Calculated properties

LDA gives Au1 In1 Ni1 (F-43m) (constrained to the AuAgIn lattice) a lowest optical phonon frequency at Γ (imaginary shown as negative) of 93.33 cm-1.

CHGNet 0.3.0 (machine-learned potential) gives FeSi-type ruthenium monosilicide (under uniaxial strain of -3% in the [001] direction) a lowest optical phonon frequency at Γ (imaginary shown as negative) of 66.46 cm-1.

MACE-MPA-0 (machine-learned potential) gives Cl2 H2 K1 Na3 O2 (Pm) a formation energy from the elements of -1.65 eV per atom.

HSE06 predicts that Hg1 Mg2 Te6 Zn3 (P3m1) has a calculated smallest valence-to-conduction band gap at the same k-point of 1.377 eV and a hole effective mass mh* harmonically averaged over directions of 0.301 mₑ.

vdW-DF-cx gives Au1 Cu1 Ga1 La1 (R3m) a mean atomic volume of 20.5 A^3/atom.

PET-MAD-S 1.6+D3(BJ) (machine-learned potential) predicts that Hg1 S3 Te1 Zn3 (R3m) (+1.6% strain along [1-100], no Poisson relaxation) has an E_strain of 1.553 meV/atom and a σ (uniaxial, tension positive) of 1.415 GPa.

optB86b-vdW predicts that Ba1 Sr1 Te2 (R-3m) (under uniaxial strain of +3% in the [11-20] direction) has a lowest optical phonon frequency at Γ (imaginary shown as negative) of 78.12 cm-1.

PBEsol predicts that Ag1 Ga4 In1 S1 Se4 Te3 (Cm) has a formation energy from the elements of -0.39 eV per atom.

PET-OMat-S (machine-learned potential) gives beta1-Cu3Al (Fm-3m) a lowest optical phonon frequency at Γ (imaginary shown as negative) of 155.1 cm-1.

PBEsol gives IGZO (InGaZnO4) (R3m) (-4.5% strain along [11-20], no Poisson relaxation) (remark: without LO-TO splitting) a highest phonon wavenumber at q = 0 (without LO–TO splitting) of 660 cm-1.

PBEsol predicts that B2 N1 P1 (R3m) has a formation energy from the elements of -0.35 eV per atom.

r2SCAN predicts that cadmium metaborate (CdB2O4) (Cccm) (under uniaxial strain of -0.8% in the [100] direction) has a cell length a of 4.002 angstrom, a lattice constant b of 8.071 angstrom, a length of lattice vector c of 8.085 angstrom, a crystal density of 5.036 g/cm³, an average distance from each atom to its closest neighbor of 1.602 angstrom and a shortest B nearest-neighbour distance of 1.459 angstrom.

PBEsol predicts that Ga1 Ta1 (Cmmm) (remark: doubtful) has a N(E) within ~0.2 eV of EF of 0.371 states/eV per atom.

LDA gives NaBiF4 (P4/mmm) a mean atomic volume of 13.6 A^3/atom.

LDA+SOC predicts that Ce1 Na1 S2 (R-3m) has a magnetic moment of 0.24 μ_B/atom.

MACE-MPA-0 (machine-learned potential) gives N1 Na1 Rb2 (C2) (remark: doubtful) a VRH shear modulus G of 6.67 GPa, a VRH-averaged elastic modulus E of 17.60 GPa, a Hill-averaged Poisson ratio of 0.318, a longitudinal sound velocity vl (polycrystalline) of 2.983 km s⁻¹, a transverse wave speed cT in a polycrystalline solid of 1.540 km s⁻¹ and a Debye temperature ΘD from the average sound velocity of 164.0 K.

vdW-DF-cx predicts that Al1 In1 N2 (P3m1) (+1.5% strain along [0001], no Poisson relaxation) has an electron effective mass of 0.15 mₑ.

PBEsol predicts that L12 TaRh3 has a N(E) within ~0.2 eV of EF of 0.523 states/eV per atom, a ⟨vF⟩ of 5.370 10⁵ m/s, a direction-averaged Drude plasma frequency of 5.607 eV and a direction-averaged ρλ of 9.767 10⁻¹⁶ Ω m².

LDA predicts that Ca4 Fe1 N2 Ni1 Pt2 (I4/mmm) has a N(E) within ~0.2 eV of EF of 0.494 states/eV per atom, a spin polarization around the Fermi energy of -31.25 % and a maximum site-projected spin moment of 1.611 μ_B.

r2SCAN gives Ir1 Ru1 W2 (P4/mmm) a N(E) within ~0.2 eV of EF of 0.704 states/eV per atom, a ⟨vF⟩ of 5.855 10⁵ m/s, a VRH shear modulus G of 166.8 GPa, a VRH-averaged elastic modulus E of 430.6 GPa, a single-crystal elastic constant C11 of 649.0 GPa and a single-crystal elastic constant C12 of 123.1 GPa.

GFN1-xTB (tight binding) gives C1 Si3 (P-3m1) (under uniaxial strain of +2% in the [11-20] direction) a mean atomic volume of 16.5 A^3/atom.

MEAM (force field) gives Co4 Fe1 Mn1 (P6/mmm) (under uniaxial strain of -2.4% in the [0001] direction) a mean atomic volume of 11.2 A^3/atom.

CHGNet 0.3.0 (machine-learned potential) predicts that germanium carbide (GeC) (P-6m2) (-3% equibiaxial strain in (0001), other strain components zero) (remark: without LO-TO splitting) has a highest phonon wavenumber at q = 0 (without LO–TO splitting) of 972 cm-1.

r2SCAN+D3(BJ) gives Be1 Se1 Te4 Zn4 (Imm2) a calculated smallest valence-to-conduction band gap at the same k-point of 1.898 eV.